## tetragonal LaAgIn₅ (space group P4/mmm)
HSE06 hybrid DFT results
elastic tensor component C33: 90.47 GPa
elastic tensor component C44: 16.07 GPa
Poisson's ratio ν_H in the Hill approximation: 0.316
polycrystalline longitudinal sound velocity: 3.335 km s⁻¹
S-wave velocity of the polycrystalline material: 1.731 km s⁻¹
Debye temperature from elastic constants: 194.7 K

## cubic TiNbVW (space group F4̄3m)
AM05 results
remark: without LO-TO splitting
highest phonon wavenumber at q = 0 (without LO–TO splitting): 248 1/cm

## rhombohedral ordered PbS₀.₂Se₀.₆Te₀.₂ (space group R3m)
r2SCAN meta-GGA results
remark: doubtful
electron effective mass m*: 0.15 mₑ

## CoPd5 (space group P-62m)
r2SCAN meta-GGA results
average DOS within approximately ±0.2 eV of the Fermi level: 1.063 states/eV per atom
spin polarization near E_F: -70.78 %
maximum local spin moment: 2.422 μB

## AgAuN4Te2 (space group P-1), +1.5% uniaxial strain along [010], other dimensions held
r²SCAN+D3(BJ) results
strain energy: 0.236 meV per atom
stress along the uniaxial loading direction (positive for tension): 0.203 GPa

## Cs2AlCl5 (space group P4/mmm)
HSE06 hybrid DFT results
crystal density: 2.832 g/cm³
⟨d_NN⟩: 2.650 angstrom
unit-cell parameter a: 7.466 angstrom
cell length c: 4.944 angstrom
mean first-shell distance at the Cl site: 2.352 angstrom

## trigonal RbMgSbBr₆ (space group P312)
DD-r²SCANH results
calculated minimum direct band gap: 4.969 eV

## monoclinic TiB (titanium monoboride) (space group P2₁/m)
HSE06 hybrid DFT results
calculated energy band gap: 0.00 eV
lab value: TiB (Pnma): band gap = 0 eV (a metal, no gap)

## monoclinic Cd₃PBrI₂ (space group Pm), at the lattice parameters of Cd₃PClI₂
DSH results
calculated energy band gap: 2.87 eV

## orthorhombic In₅Sn (space group Cmmm)
PET-OMAD-S (machine-learned potential) results
atomic volume: 25.8 Å³ per atom

## orthorhombic BaSi₆N₈O (space group Imm2), (001) plane strained biaxially by -1.2%
GGA-PBEsol results
calculated minimum direct band gap: 4.399 eV

## orthorhombic LaPdZn₂Al (space group Imm2)
PET-OMat-S (machine-learned potential) results
remark: without LO-TO splitting
highest phonon wavenumber at q = 0 (without LO–TO splitting): 250 1/cm

## Sn3GeS6Se2 (space group P3m1)
r²SCAN+rVV10 results
heat of formation: -0.47 eV atom⁻¹

## tetragonal Sr₂HfSe₄ (space group I4/mmm)
r2SCAN meta-GGA results
frequency of the lowest Γ-point optical mode (negative values denote imaginary frequencies): -44.04 1/cm

## ZrNiGe half-Heusler, (001) plane strained biaxially by -1.5%
DFT-LDA results
strain energy: 7.684 meV per atom
avg. in-plane stress (+ = tension): -5.044 GPa

## tetragonal ZnAu₂Al (space group P4/mmm)
GGA-PBEsol results
elastic tensor component C13: 135.8 GPa
elastic tensor component C33: 145.1 GPa
elastic tensor component C44: 45.66 GPa
Poisson's ratio ν_H in the Hill approximation: 0.444
polycrystalline longitudinal sound velocity: 3.540 km s⁻¹
S-wave velocity of the polycrystalline material: 1.128 km s⁻¹